r2SCAN meta-GGA gives Ta$_{2}$FeCoNi$_{4}$ intermetallic (space group Cmmm) (remark: doubtful: the reference from which the result counts may be unsound) a ΔE$_{mix}$ vs. I4/mmm TaCoNi$_{2}$ and I4/mmm TaFeNi$_{2}$ of -5.523 meV per atom.